Calculated properties

CuZn(110)/Hf-terminated SrHfO₃(010) / r2SCAN+rVV10 / separation between the metal and substrate slabs 2.26 Å
P-4m2 Si3Ge(112) [diamond structure (110)] on I-42d MgGeP2(110) / r2SCAN+rVV10 with dielectric-dependent hybrid r2SCAN band edges (remark: not checked against measurements) / VBO (Si₃Ge relative to MgGeP₂) 1.13 eV / CBO (Si₃Ge relative to MgGeP₂) -0.34 eV
LaCuOS(001) (P4/nmm) grown on HfSiO₄(100) (I4₁/amd) / r2SCAN+rVV10 / separation work 0.76 J m⁻² / minimum interfacial distance 1.98 Å / interfacial dipole energy 0.17 eV
Ir(001) on K-ended KMgF3(001) (cubic perovskite structure) / r2SCAN+rVV10 with HSE06 band edges / n-type SBH 6.29 eV
O as an interstitial at the interface of CoSi2(001) on Si0.5Ge0.5(001), 0.81×10¹⁴ per cm² / r2SCAN (remark: an idealized interface; this method failed its lab check) / change in n-type Schottky barrier height (doped − undoped) 0.03 eV
SiO₂(amorphous)/HfO₂(largely crystalline) with a layer of VO_x / r2SCAN with HSE06's opening (remark: a learned potential made the glass) / calculated slab band gap 2.964 eV
junction between Na₀.₅Ag₀.₅TaO₃ and LaGaO₃, strained to LaGaO₃ (001) / a dielectric-dependent hybrid + spin-orbit coupling (remark: this method failed a lab check: barrier for electrons) / CBO (LaGaO₃ relative to Na₀.₅Ag₀.₅TaO₃) 1.755 eV
HfW₂(100) (Fd3̄m) grown on YSi₂(001) (I4₁/amd) / r2SCAN+rVV10 / separation work 5.09 J m⁻² / minimum interfacial distance 2.41 Å / ΔΦ (HfW₂ relative to YSi₂) -0.37 eV
MnIr(110) (P4/mmm) on InSe(0001) (R3m) / r2SCAN+rVV10 with HSE06 band edges (remark: this method failed a lab check: a barrier's change between two metals on one substrate) / n-type SBH 0.10 eV / p-type SBH 1.03 eV
Bi(011̄5) (R3̄m) grown on CdS(100) (F4̄3m) / r2SCAN+rVV10 / minimum interfacial distance 3.14 Å / interfacial dipole energy -0.66 eV
Fe(110)/Al-terminated LiAlO₂(101) / r2SCAN+rVV10 / separation between the metal and substrate slabs 1.67 Å
InAs(110) (F4̄3m)/PrOI(001) (P4/nmm) interface / r2SCAN+rVV10 with HSE06 band edges (remark: 4f levels left out) / VBO (InAs relative to PrOI) 1.92 eV / CBO (InAs relative to PrOI) -2.11 eV
Hf₂Ga/AlGaN₂(0001) Schottky junction / r2SCAN / areal energy density of the interface -0.96 J m⁻²
4H-SiC covered by Tm₀.₉Hf₀.₁O₁.₅₅ / r2SCAN (remark: a learned potential made the glass) / density ρ of the insulating film 8.989 g cm⁻³ / optical permittivity of the dielectric 3.783
amorphous SiO2/largely crystalline HfO2 with an oxide layer of 50% Be and 50% V, at 10.9×10¹⁴ cations/cm² / r2SCAN (remark: a learned potential made the glass; this method failed its lab check) / gate threshold voltage shift -0.042 V / thickness added by the inserted layer 3.527 Å / formation energy per cation from the crystalline oxide 0.162 eV
HfS₃/WSi₂N₄ van der Waals heterostructure / r2SCAN+rVV10 with HSE06 band edges (remark: this method failed a lab check: barrier for holes) / VBO (WSi₂N₄ relative to HfS₃) 0.868 eV
Au2Pb on Ge(110) / r2SCAN / areal energy density of the interface 0.51 J m⁻²
CuAl₂(101) (I4/mcm) on Si₃N₄(101̄0) (P6₃/m) / r2SCAN+rVV10 with HSE06 band edges (remark: this method failed a lab check: a barrier's change between two metals on one substrate) / n-type SBH 3.76 eV / p-type SBH 2.03 eV
Pt(111) on C(001) (diamond structure) / r2SCAN+rVV10 (remark: this method failed its lab check) / ideal work of separation (W_sep) 4.37 J m⁻² / adhesion work (no more than twice the surface energy of the metal) 4.20 J m⁻²; vs experiment: Pt on C (graphite): work of adhesion 1.83 J/m² (2073 K, liquid metal, contact angle)
LiI(111) (Fm3̄m) grown on Ag₅SbS₄(110) (Cmc2₁) / r2SCAN+rVV10 / separation work 0.75 J m⁻² / minimum interfacial distance 2.50 Å / interfacial dipole energy 0.13 eV
Fm-3m Co2MnSn(111) on P-3m1 Ac2O3(0001) / r2SCAN+rVV10 with HSE06 band edges (remark: this method failed a lab check: a barrier's change between two metals on one substrate) / n-type SBH 1.49 eV / p-type SBH 3.39 eV
GaN(112̄0) (P6₃mc)/Bi₂Te₃(0001) (R3̄m) interface / HSE06 (remark: this method missed its lab check) / CBO (GaN relative to Bi₂Te₃) 2.53 eV
Er5Ga3 on Ge(001) / r2SCAN with HSE06 band edges (remark: this method failed its lab check; 4f levels left out) / n-type SBH 0.18 eV / p-type SBH 0.47 eV
crystalline PtW deposited on ZrO₂, with 2 interfacial O atoms per nm² / r2SCAN (remark: a learned potential made the glass; this method failed its lab check) / WF_eff 4.572 eV